formula & symmetry & theory & hole eff. mass (directional harmonic avg.) [m0] & highest zone-center phonon frequency of the computed cell [cm-1] & energy relative to the composition-weighted average of ZnSiN₂ and ZnGeN₂ in their Pna21 forms [meV/atom] \\
\hline
ordered ZnSi₀.₅Ge₀.₅N₂ & Pc & r2SCAN meta-GGA & 1.082 & 881.2 & 2.463 \\